bare, unpassivated (110) RuAl, O atom (bonded to Mo) of intact adsorbed MoO2Cl2, adsorbed at an areal density of 1.00/nm²
functional: r2SCAN+rVV10
remark: partly dissociated, with a bond stretched by over 18%; at best metastable, as a reacted form is lower
bond length d(O-Mo): 1.67 Å
vertical position with respect to the top non-H surface atom prior to adsorption: 3.2 Å

gas-phase homolysis Mg(C3H5) → Mg + C3H5• (allyl)
functional: r2SCAN-D4//ωB97X-D3(BJ)
remark: not checked against measurements
D_0: 0.77 eV

zincblende gallium arsenide (No. 216), point defect Au_i, chemical potentials referenced to the elemental phases
functional: r2SCAN with HSE06 band edges
remark: a lower state may be missing; not checked against measurements
defect formation energy E^f for a mid-gap Fermi level: 2.58 eV
most stable charge state with the Fermi level at midgap: 1 e

gas-phase protolysis MoO2Cl2 + (CH3)3CNH2 → MoO2((CH3)3CNH)Cl + HCl
functional: PW6B95-D3(BJ)//ωB97X-D3(BJ)
remark: the same calculation in ωB97M-V missed its lab check on transition metals' reaction enthalpies
H(products) − H(reactants) at 298 K: 14.8 kJ mol⁻¹

YAl3N4 (No. 8), point defect Cu_Y, ordered phase of the alloy
functional: r2SCAN with HSE06 band edges
remark: not converged with the cell's size; less sure for a partly filled d or f shell; an unsure finite-size correction; the host's gap may be too narrow; this method missed its lab check
charge-state transition level (+2/+4) referenced to the VBM: 0.58 eV
charge-state transition level (+2/+4) under the CBM: 3.12 eV

Mo(NH2)F5* dissociation to Mo(NH)F5* and H* on the Mo/N termination of β-Mo2N(001)
functional: harmonic transition-state theory on r2SCAN+rVV10//rev-vdW-DF2
remark: the same calculation in rev-vdW-DF2 missed its lab check on barriers; may include the slab's own magnetism
decadic logarithm of the forward rate coefficient in s⁻¹ at 200 °C: -0.6
decadic logarithm of the forward rate coefficient in s⁻¹ at 300 °C: 1.8
decadic logarithm of the forward rate coefficient in s⁻¹ at 400 °C: 3.5
log10 k_b (s⁻¹ per site, unit coverages) at 300 °C: 1.1

a 4-layer stack of InSe in AbbA BccB CaaC AccA stacking, sites lettered from the bottom, anions in capitals
functional: r2SCAN+rVV10
in-plane lattice parameter a constrained to the monolayer value: 4.005 Å

pristine (100) surface of TiN, reaction [C4H9S]* + Mo(NtBu)2(NMe2)2 → NMe2* + [C4H9S]Mo(NtBu)2(NMe2) (Mo(NtBu)2(NMe2)2 = bis(tert-butylimido)bis(dimethylamido)molybdenum) at a full inhibitor layer of butanethiol (bound by BuSH → C4H9S* + ½ H2; 5.6 per nm²), A = 1.78 nm² per cell
functional: optB88-vdW//r2SCAN+rVV10
remark: not checked against measurements; from a constrained structure, not a true saddle; the reference layer relaxed to a lower form
transition-state energy referenced to the reactants at infinite separation: 7.69 eV
activation barrier from the adsorbed state: 8.51 eV

the reaction Sc(MeCp)* → Sc(cyclo[C(CH2)CHCHCHCH])* + H* on Al/Sc-terminated Al3Sc(111)
functional: optB88-vdW//rev-vdW-DF2
remark: the same calculation in rev-vdW-DF2 missed its lab check; the barrier may be too low, as DFT didn't follow the whole path
activation barrier relative to the adsorbed reactant: 1.03 eV

wurtzite zinc oxide (No. 186), point defect C_O, charge q = 0, 2S = 2, n_def = 1×10²⁰ cm⁻³
functional: PBEsol (partly with r2SCAN force constants) + T-matrix and Boltzmann transport
remark: the same calculation in r2SCAN missed its lab check; leaves out scattering by the defect's spin or reorientation; the change in the bonds probably reaches beyond the atoms calculated; from a small supercell, whose images affect the defect strongly
phonon thermal conductivity normal to the c-axis at 300 K: 35.5 W/(m·K)
phonon thermal conductivity parallel to the c-axis at T = 300 K: 39.8 W/(m·K)

a-Si3N4 slab terminated by NH2 (4.3 nm⁻²) and NH (4.3 nm⁻²), reaction N-H* + Ru(C6H6)(chd) → N-Ru(C6H6)(chd·H)* (Ru(C6H6)(chd) = (benzene)(1,3-cyclohexadiene)ruthenium) at a full inhibitor layer of acetylacetone (enol) (bound by Hacac + NH2* → C5H7O2* + NH3; 3.4 per nm²), less one molecule per cell,, A = 1.16 nm², P = 10 Pa
functional: transition-state theory on rev-vdW-DF2//r2SCAN+rVV10
remark: not checked against measurements; a spectator ligand has slipped on or left its metal; an unconfirmed saddle; its edge-sharing tetrahedra may be unusually reactive; one patch of a glass that a learned potential made; the product can fall back, so it assumes a further step that takes 1 s; the slab has a lower form; with estimated vibrations
lg(r_net / s⁻¹) per site, competing pathways excluded, T = 150 °C: -33.0
lg(r_net / s⁻¹) per site, competing pathways excluded, T = 250 °C: -29.6
lg(r_net / s⁻¹) per site, competing pathways excluded, T = 350 °C: -27.3

a-In–Ga–Zn–O with cation ratio In:Ga:Zn = 2:1:3, In atom (bonded to 7 O; 3.86 Å from the defect) at interstitial H (charge -1; as H on metal; nearest metals Zn at 1.6 Å, Zn at 1.9 Å, Zn at 2.1 Å, Zn at 2.3 Å and Zn at 3.0 Å)
functional: HSE06 on r2SCAN geometries
remark: such values missed their lab check, which had only other elements; a learned potential made the glass; usually not the lowest form at this charge
¹¹⁵In quadrupolar coupling constant C_Q: 208 MHz

slab model of the orthorhombic Pca21 Hf0.5Zr0.5O2 (111) surface (free-standing, 5 cation layers), P_s along c, interleaved Hf and Zr atomic layers, H⁺(ads) on the negative surface and OH⁻(ads) on the positive, 1 each per 45 Å² cell
functional: one-shot HSE06 on r2SCAN+rVV10 orbitals and geometries
remark: not checked against measurements; sensitive to the arrangement of H; the k-mesh can miss a band edge
ionization potential of the positively poled surface: 7.34 eV
VBM depth below the vacuum level of the negative polar face: 6.79 eV
electron affinity (positive polarization face): 1.95 eV
depth of the conduction band minimum below the vacuum level of the negative polar face: 1.41 eV
calculated E_g (counting any surface states): 5.4 eV

SiOCH model surface of methylated a-SiO2 (2.8 Si-CH3/nm², 1.4 OH/nm²), reaction Ru(tmm)(CO)3 → Ru(tmm)(CO)2* + CO (Ru(tmm)(CO)3 = tricarbonyl(trimethylenemethane)ruthenium) at a full inhibitor layer of HCOOH (bound by HCOOH + OH* → CHO2* + H2O; 1.4 per nm²), A = 1.45 nm² per cell
functional: rev-vdW-DF2//r2SCAN+rVV10
remark: not checked against measurements; an unconfirmed saddle; one patch of a glass that a learned potential made; the slab may have a lower form
transition-state energy referenced to the reactants at infinite separation: 1.33 eV
activation barrier from the adsorbed state: 1.74 eV
TS energy on the inhibited surface relative to that on the uninhibited surface, each at its best site: 0.12 eV

NO adsorbed on W(110), with half a layer of O in threefold hollows (2×1), coverage 0.88 per nm², intact
functional: rev-vdW-DF2
closest bonding distance of adsorbate N to surface W: 2.01 Å

tetragonal (P42/nmc) ZrO2:Ca with Ca at a cation-site fraction of 6.25% and compensating V_O at an O-site fraction of 3.12%, fully relaxed Zr30Ca2O62 supercell, one special quasi-random structure
functional: DFT-HSE06
remark: the same calculation in r2SCAN+rVV10 missed its lab check; the tetragonal cell is distorted, and is tetragonal only on average; the cell is held, and may deform if free; functionals disagree widely
mean static dielectric constant at fixed strain: 33.5
smallest principal value of ε_r^S (static): 25.2
median principal value of the static relative permittivity tensor, constant strain: 34.5
highest principal static relative permittivity at constant strain: 40.8

regular Si-N bond near the interface of nitrided SiO2 on 4H-SiC(11-20), 0.8 Å into the 4H-SiC from interface 1, total charge 0, reaction: among the atoms of Si-N + HF, a step that breaks F-H and forms Si-F and N-H
functional: DFT-r2SCAN
remark: one path at one site in one model; not checked against measurements
initial-state energy on the reaction path, measured from the bare neutral site and isolated HF: -0.06 eV
final-state energy relative to the isolated neutral site and gas-phase HF: 0.39 eV

diamond cubic silicon (No. 227), Va_Si-F_i pair, defect charge -1, Cs point symmetry
functional: PBEsol at r2SCAN's lattice
remark: the ground state's spin is unsure
F–Si bond length at the defect (64-site supercell, single k-point): 1.651 Å

polar Pca2₁ HfO2 containing Ba on 3.12% of cation sites together with compensating O-site vacancies on 1.56% of O sites, film orientation (111), biaxial strain -2%, one Hf31BaO63 SQS, switching path: uniform, via tetragonal
functional: r2SCAN+rVV10
remark: this method missed its lab check; the tetragonal structure is no minimum here, so the path may pass by others; real films switch at far lower fields
intrinsic coercive field for forward switching, from the steepest slope of the energy path: 19.2 MV/cm
intrinsic coercive field from the maximum slope of the switching path, backward: 10.0 MV/cm

Ti(OH)3-NHTi(OH)3 + H2SO4 reaction in water (Ti–N cleavage, cluster model of an oxidized Ti nitride surface), 1 M preassembled etchant plus 3 more explicit water molecules, initial binding of the incoming ligand at the metal, not the lowest channel identified
functional: PBE0-D3(BJ)/SMD//B3LYP-D4
remark: this method missed its lab check; the metal has fewer neighbors than in many solids, so may react far more easily than its film; the metal may hold too few waters; ωB97M-V's barriers on metals are below measured ones; forms with a further bridge, which can be much lower, were left out
Gibbs free energy barrier at 25 °C (largest rise from the reactants or any preceding minimum): 42.9 kJ mol⁻¹

dissociation of adsorbed cyclo[CH2CHCHCHCHCH] into adsorbed C6H6 and H on the Rh(211) surface
functional: harmonic transition-state theory on r2SCAN+rVV10//rev-vdW-DF2
remark: the same calculation in rev-vdW-DF2 missed its lab check on barriers; the slab's lower magnetic state isn't used
decadic logarithm of the forward rate coefficient in s⁻¹ at 200 °C: 10.5
decadic logarithm of the forward rate coefficient in s⁻¹ at 300 °C: 10.9
decadic logarithm of the forward rate coefficient in s⁻¹ at 400 °C: 11.3
log10 k_b (s⁻¹ per site, unit coverages) at 300 °C: 3.6

dissociation of adsorbed SiO into O* and Si* on Mo(110) at a Si precoverage of 16.9 nm⁻², in-plane cell area 1.12 nm²
functional: rev-vdW-DF2
remark: the barrier may be too high, as the path starts above the reactants' lowest state
length of the breaking O-Si bond in the transition state: 2.32 Å
imaginary frequency of the transition state (magnitude, rigid slab): 141 cm^-1
Q_ads^TS (Bader, net): -1.16 e
change in forward activation energy on including zero-point energy: -0.02 eV

a-Ga-Zn-O (cation ratio Ga:Zn = 1:2), O atom (bonded to 1 Ga and 2 Zn; 2.93 Å from the defect) at interstitial H (charge -1; as a hydroxyl; nearest metals Zn at 2.5 Å, Zn at 2.7 Å, Zn at 2.8 Å, Ga at 2.9 Å and Ga at 3.0 Å)
functional: DFT-r2SCAN
remark: such values missed their lab check; a learned potential made the glass; it may ionize in a larger cell; metals trap two of the electrons, and in HSE06 such forms are almost never as stable as charge +1
¹⁷O QCC (C_Q): 5.23 MHz
electric field gradient asymmetry parameter: 0.85

dissociative electron capture by ZnO to give Zn + O⁻ in the gas phase
functional: PBE0-D3(BJ)//ωB97X-D3(BJ)
remark: not checked against measurements; the neutral has a lower form
E_th (thermochemical, 0 K): -0.17 eV

O(2×2)/Ru(0001) surface with hcp-site O at 1/4 ML coverage, Hf atom (bonded to 4 O, and to O and Ru of the surface) of intact adsorbed Hf(OMe)4, adsorbed at an areal density of 0.99/nm²
functional: RPBE ΔSCF on r2SCAN+rVV10 geometries
remark: its lab check passed, but had no case like this; its calibration, in a metal, may not carry over; less sure for a transition metal in a compound
binding energy E_b of the hafnium 4f7/2 level with respect to the Fermi energy after calibration to one experimental line: 15.38 eV

HF adsorbed on Ni-terminated δ-Ni2Si(100) (axes b < a < c)
functional: detailed balance with unit sticking on rev-vdW-DF2
remark: this method missed its lab check on binding energies
log10 of the desorption rate constant in s⁻¹ at 200 °C: 11.5
log10 of the desorption rate constant in s⁻¹ at 300 °C: 11.9
log10 of the desorption rate constant in s⁻¹ at 400 °C: 12.2

an N dangling bond (backed by three Ga) near the interface of Si3N4 on the polar faces of GaN, 0.9 Å into the GaN from interface 2, the N face, (000-1), of GaN against Si3N4, total charge 0, reaction: N-H → bare N + H on a nearby anion
functional: RPBE
remark: one path at one site in one model; not checked against measurements
forward barrier height: 0.34 eV
reverse barrier: 0.22 eV
energy of reaction (final minus initial state): 0.13 eV

bare Ir(111), C atom (in C2H6Ga; bonded to 3 H and Ga; one of 2 alike) of the adsorbed product of the step GaMe3 → GaMe2* + Me*, coverage 0.98 per nm²
functional: r2SCAN ΔSCF on r2SCAN+rVV10 geometries
remark: not checked against measurements; the product may have lower forms
C 1s core-electron binding energy shift (ΔCEBE) from C attached to 3 H and one Ga in gaseous Me3Ga, with the substrate's pre-adsorption work function φ added: -1.37 eV
initial-state part of the C 1s shift (relative to C bonded to 3 H and Ga in gaseous GaMe3, after adding the adsorbate-free surface's work function): 1.13 eV
final-state (screening) part of the C 1s shift (relative to C bonded to 3 H and Ga in gaseous GaMe3, after adding the adsorbate-free surface's work function): -2.50 eV

polar Pca2₁ HfO2 containing Mg on 6.25% of cation sites together with compensating O-site vacancies on 3.12% of O sites, single-domain (111) epitaxial film at 0% in-plane biaxial strain, single Hf30Mg2O62 SQS, 1 ∥ long axis, 3 ∥ polarization defined relative to the fluorite phase
functional: DFT-PBEsol
remark: not checked against measurements
stiffness coefficient C44: 77 GPa
stiffness coefficient C55: 79 GPa
stiffness coefficient C66: 105 GPa

amorphous InGaZnO4 (cooled at 270 K/ps), Ga atom (bonded to 4 O at 1.80 to 1.86 Å), defect-free, quenched sample 3
functional: LAK on r2SCAN geometries
remark: such values missed their lab check; a learned potential made the glass
C_Q (e²qQ/h) of ⁷¹Ga: 12.1 MHz

fluorite CoSi2(111)/CoSi2(111) interface (Si termination on both sides) with 8.2 × 10¹⁴ N atoms/cm², stack order from bottom to top, close-packed directions parallel, twin-related electrodes
functional: DFT-r2SCAN
remark: an idealized interface; a lower structure may exist
σ_Bader(N): -20.1 e/nm²

the gas-phase dissociation Al(SiCl3)Cl2 → AlCl2 + SiCl3
functional: r2SCAN-D4//ωB97X-D3(BJ)
remark: not checked against measurements
D_0: 2.73 eV